{"formula": "Ca3Y2Sb4 (calcium yttrium antimonide)", "sg": "No. 7", "xc": "r2SCAN", "formation energy [eV per atom]": -1.29}